Computed values

Crystal  Space group  System  Functional  Remark  Result
H/Si(111) (initially one H atop each surface Si) with 5.2 × 10¹⁴ cm⁻² of added HCl  -  recoil ejection of SiCl3 from the surface, kick along the outward normal to the group SiCl3 as a whole, which has 1 Si-Si bond to the surface and whose Si lies 1.72 Å below the highest atom, 1.15 nm² cell at 0 K, one trajectory after a recoil of 6.102 eV, the departing fragment being the kicked atoms with any ligands that hung on them, less any that have broken away  r²SCAN molecular dynamics  -  kinetic energy of the leaving fragment in the normal direction, t = 18.39 fs 5.69 eV; kinetic energy of the leaving fragment in the normal direction, t = 35.99 fs 4.91 eV; kinetic energy of the leaving fragment in the normal direction, t = 55.79 fs 3.99 eV; kinetic energy of the leaving fragment in the normal direction, t = 77.79 fs 3.03 eV; kinetic energy of the leaving fragment in the normal direction, t = 104.19 fs 2.06 eV; kinetic energy of the leaving fragment in the normal direction, t = 137.19 fs 1.14 eV
reaction Ge(GeH₃)(OH)₂-GeH₃ + H2O (Ge-Ge cleavage, aqueous, Ge cluster model)  -  1 further explicit water, in pure water, an alternative to the lowest path found, direct path with no adduct  ωB97M-V/C-PCM//B3LYP-D4  this method missed its lab check; ωB97M-V's barriers for Ge and SiGe are far above those from measured etch rates  ΔG‡ at 25 °C (maximum rise in G from the reactants or any prior minimum) 163.4 kJ mol⁻¹
clean (101)-oriented anatase-type TiO₂ surface  -  C atom (bonded to 3 H and C; one of 3 alike) of intact adsorbed GaEt3, surface coverage 0.86 nm⁻²  PBEsol ΔSCF on r²SCAN+rVV10 geometries  not checked against measurements  C 1s chemical shift ΔEb against C with 3 H and one C as neighbours in triethylgallium vapour -0.85 eV
ordered In₀.₂₅Al₀.₇₅As  P4̄3m  In-site C (C_In), alloy with an ordered atomic arrangement  DD-RSH-CAM  this method missed its lab check  donor level (+1/0) above Ev 1.42 eV; donor level (+1/0) below Ec 0.84 eV; acceptor level (0/−1) above Ev 1.77 eV; acceptor level (0/−1) below Ec 0.49 eV
Hf₀.₅Zr₀.₅O₂/SiO₂ on a (001)-oriented silicon substrate  -  Zr atom (bonded to 5 O at 2.00 to 2.37 Å and 1 H at 2.28 Å; bonded to the added H; 4.8 Å into the amorphous Hf0.5Zr0.5O2 from the SiO2/Hf0.5Zr0.5O2 interface nearest the channel's upper face) at interstitial H (charge -1; 4.4 Å into the amorphous Hf0.5Zr0.5O2 from the SiO2/Hf0.5Zr0.5O2 interface nearest the channel's lower face) in a stack  HSE06 ΔSCF  atoms' shifts narrowly missed their lab check; one small model of the interface; includes a wider rearrangement of the stack; a final state kept from drawing electrons into an empty level  Zr 3d binding energy shift relative to the average inside the defect-free amorphous Hf₀.₅Zr₀.₅O₂ -0.19 eV
4H-SiC  -  pair made of Si-site Mg and Si-site Mg (Mg_Si–Mg_Si), 4H, Q = -1, total spin S = 3/2, one h and one k Si site, approximate C1 site symmetry  r²SCAN on HSE06 geometries  -  total net spin on carbon atoms 2.76 electrons; total net spin on magnesium atoms 0.16 electrons; total net spin on silicon atoms 0.08 electrons
SiH₃Cl* → SiH₃* + Cl* step on Si-terminated Mo₃Si(110) at a CO precoverage of 3.0 nm⁻²  -  1.35 nm² surface supercell  rev-vdW-DF2  this method missed its lab check on clean surfaces' barriers  reaction barrier measured from the adsorbed reactant 0.23 eV; reverse Ea relative to isolated adsorbed products 0.22 eV; transition-state energy relative to the gas-phase reactant -1.29 eV; transition-state energy relative to that on the clean surface, both referenced to the gas phase 0.07 eV
pristine AlN(112̄0)  -  reaction Zn(C2H5)2(g) → ZnC2H5* + C2H5* (dissociative adsorption; ZnC2H5 goes to the N atom and C2H5 to the Al atom) at two bonded surface atoms (bare Al and bare N), 1.07 nm² surface cell  RPBE//r²SCAN+rVV10  not checked against measurements  reactant adsorption energy (negative if bound) -0.52 eV
amorphous oxide of Ga and Zn in the atomic ratio 1:1  -  O atom (bonded to 2 Ga at 1.77 to 1.78 Å), pristine structure from quench run 8  HSE06 on r²SCAN geometries  such values missed their lab check; a learned potential made the glass  C_Q(¹⁷O) -6.56 MHz
a single Sb adatom at a close-packed step of Pt(100)  -  -  transition-state theory on RPBE with r²SCAN+rVV10's prefactor  the same calculation in r2SCAN+rVV10 missed its lab check on barriers  hopping rate per path along the step edge, at its foot, at 25 °C 280 s⁻¹; hopping rate per path along the step edge, at its foot, at 100 °C 29000 s⁻¹; hopping rate per path along the step edge, at its foot, at 250 °C 5.7e+06 s⁻¹; hopping rate per path along the step edge, at its foot, at 400 °C 1.1e+08 s⁻¹
hydrolysis of the Si–N bond in the silicon nitride cluster model Si(NH₂)₂(OH)-NHSiH₃ by water in aqueous solution  -  model with 6 extra explicit waters, reacting associatively in pure water  ωB97M-V/C-PCM//B3LYP-D4  this method missed its lab check  free energy of intermediate 5 (adduct) at 25 °C with respect to the separated reactants 26.9 kJ mol⁻¹; G_rel of the product complex (25 °C, reference: infinitely separated reactants) -26.6 kJ mol⁻¹
amorphous In-Ga-Zn oxide (In:Ga:Zn = 1:1:2)  -  H atom (of a hydroxyl; nearest O at 0.979 and 2.00 Å; its O has Ga at 2.07 Å (which has 5 O), In at 2.12 Å (4 O)) at interstitial H (charge +1; as a hydroxyl; nearest metals Ga at 2.5 Å, In at 2.6 Å, In at 2.7 Å, Ga at 2.9 Å and Zn at 3.0 Å)  r²SCAN  such values missed their lab check, which had only other elements; a learned potential made the glass  C_Q (e²qQ/h) of ²H 0.255 MHz; electric-field-gradient (EFG) asymmetry η 0.07